Computed values

compound; symmetry; theory; ΔHf [eV/atom]
Fe6NiAs; I4/mmm; r2SCAN; 0.0
PtAl2I2; P-3m1; r²SCAN+rVV10; -0.6